Simulation summary

| Formula | Case | Theory | Remark | Result |
|---|---|---|---|---|
| amorphous SiO2 with 4.1 OH/nm² | reaction O-H* + MoO2Cl2 → O-MoO2Cl* + HCl at a full inhibitor layer of phenylphosphonic acid (bound by PhPO3H2 + OH* → PC6H6O3* + H2O; 3.4 per nm²), 1.45 nm² supercell, gas pressure 10 Pa | transition-state theory on optB88-vdW//r²SCAN+rVV10 | not checked against measurements; a higher saddle may lie on the way; a surface atom is drawn up, over an unknown barrier; an unconfirmed saddle; one patch of a glass that a learned potential made; the slab has a lower form; with estimated vibrations | base-10 logarithm of the unimolecular rate constant from the adsorbed state in s⁻¹ at 400 °C -5.0 |
| amorphous HfO2 with 6.7 OH/nm² | reaction [C4H9S]* + LaCp3 → C5H5* + [C4H9S]La(C5H5)2* (LaCp3 = tris(cyclopentadienyl)lanthanum) at a full inhibitor layer of butanethiol (bound by BuSH + OH* → C4H9S* + H2O; 3.3 per nm²), 1.19 nm² supercell, gas pressure 10 Pa | transition-state theory on optB88-vdW//r²SCAN+rVV10 | not checked against measurements; an unconfirmed saddle; in the adsorbed product the ligand only bridges to the surface; one patch of a glass that a learned potential made; the product can fall back, so it assumes a further step that takes 1 s; with estimated vibrations | lg(r_net / s⁻¹) per site, competing pathways excluded, T = 150 °C -7.5; lg(r_net / s⁻¹) per site, competing pathways excluded, T = 250 °C -7.9; lg(r_net / s⁻¹) per site, competing pathways excluded, T = 350 °C -9.1 |
| bare TiN(100) | reaction [C5H7O2]* + RuCpEt(CO)2 → [C5H7O2]Ru(C5H5)Et(CO)* + CO (RuCpEt(CO)2 = dicarbonyl(cyclopentadienyl)(ethyl)ruthenium) at a full inhibitor layer of acetylacetone (enol) (bound by Hacac → C5H7O2* + ½ H2; 3.4 per nm²), less one molecule per cell,, 1.78 nm² cell, gas at 10 Pa | transition-state theory on rev-vdW-DF2//r²SCAN+rVV10 | not checked against measurements; from a constrained structure, not a true saddle; its electronic state is in doubt; other bonds change too; the final products' energy is unknown; with estimated vibrations | lg(r_net / s⁻¹) per site, competing pathways excluded, T = 150 °C -37.4; lg(r_net / s⁻¹) per site, competing pathways excluded, T = 250 °C -30.6; lg(r_net / s⁻¹) per site, competing pathways excluded, T = 350 °C -26.0 |
| Cu(111) (clean surface) | reaction [C2H3O2]* + HfCpCl3 → Cl* + [C2H3O2]Hf(C5H5)Cl2* (HfCpCl3 = trichloro(cyclopentadienyl)hafnium) at a full inhibitor layer of acetic acid (bound by AcOH → C2H3O2* + ½ H2; 6.7 per nm²), simulation cell cross-section 1.48 nm² | r²SCAN+rVV10 | not checked against measurements | TS energy relative to separated reactants 0.21 eV; ΔE‡ (from the adsorbed state) 0.65 eV; energy change of reaction from isolated reactants to adsorbed products -1.06 eV |
| bare Ru(0001) | reaction Rh(acac)3 → C15H20O6Rh* + H* (by C-H scission; Rh(acac)3 = tris(acetylacetonato)rhodium) at a full inhibitor layer of aniline (bound by aniline → C6H6N* + ½ H2; 1.9 per nm²), less one molecule per cell,, 1.57 nm² cell, gas at 10 Pa | transition-state theory on r²SCAN+rVV10 | not checked against measurements; with estimated vibrations | activation energy for reaction out of the adsorbed state from the Arrhenius equation at 250 °C 0.25 eV; log10 of the prefactor of the reaction from the adsorbed state in s⁻¹ at 250 °C 13.1; base-10 logarithm of the unimolecular rate constant from the adsorbed state in s⁻¹ at 250 °C 10.6; log10 of the back-reaction rate constant in s⁻¹ at 250 °C 7.0; decadic logarithm of the reaction probability per incident molecule at 250 °C 0.0 |
| W(110) (clean surface) | tricarbonyl(cycloheptatriene)molybdenum adsorbed on a full inhibitor layer of butanethiol (bound by BuSH → C4H9S* + ½ H2; 6.1 per nm²), simulation cell cross-section 1.48 nm² | r²SCAN+rVV10 | not checked against measurements; its electronic state is in doubt | molecular E_ads, negative for exothermic adsorption -0.45 eV |
| Cu2O(100) with 5.6 bridging OH per 100 Å² (model for the native oxide on copper) | bis(acetylacetonato)dioxomolybdenum adsorbed, simulation cell cross-section 1.43 nm² | transition-state theory on rev-vdW-DF2//r²SCAN+rVV10 | not checked against measurements; crowded by its periodic images | molecular desorption activation energy from the local Arrhenius slope at 250 °C 1.06 eV; decadic logarithm of the molecular desorption rate constant in s⁻¹ at 150 °C 8.0; decadic logarithm of the molecular desorption rate constant in s⁻¹ at 250 °C 10.4; decadic logarithm of the molecular desorption rate constant in s⁻¹ at 350 °C 12.1 |
| amorphous Al2O3 with 7.2 OH per nm² | reaction O-H* + GaCl3 → O-GaCl2* + HCl, 1.11 nm² cell, gas at 10 Pa | transition-state theory on r²SCAN+rVV10 | this method missed its lab check on sticking probabilities; includes a surface proton's move; one patch of a glass that a learned potential made; other bonds change too; the saddle covers only part of the step; the slab has a lower form | lg(r_net / s⁻¹) per site, competing pathways excluded, T = 150 °C -2.5; lg(r_net / s⁻¹) per site, competing pathways excluded, T = 250 °C 0.3; lg(r_net / s⁻¹) per site, competing pathways excluded, T = 350 °C 2.2; lg(r_net / s⁻¹) per site, competing pathways excluded, T = 450 °C 3.5 |